Computed values

Sb4 Si3 (space group P31c) was studied in PBEsol (remark: without LO-TO splitting), where its highest zone-center phonon equals 340 cm⁻¹. Within PBE, Ge3 Mn1 S2 Se2 (space group Imm2) is found to have a lattice constant a of 5.490 Å, a lattice constant b of 5.524 Å, a lattice constant c of 10.96 Å, a density of 4.943 g/cm³, a mean distance to the nearest neighbour of 2.620 Å and a shortest distance from Mn to its first shell of neighbours of 2.505 Å.